Compound; Space group; Case; Functional; Remark; ¹⁷⁷Hf isotropic hyperfine parameter a_iso [MHz]; Dipolar ¹⁷⁷Hf hyperfine coupling constant T (A∥ = a_iso + 2T) [MHz]
monoclinic HfO2; P21/c; Sn on Hf's site next to interstitial N, charge +2, spin 1/2, about C1 symmetry, nucleus: Hf with 7 O at 2.02 to 2.26 Å and 1 N at 2.94 Å, 2.94 Å from the atom with the most spin; r2SCAN on HSE06 geometries; the isotropic part lacks core polarization; 24.3; 1.47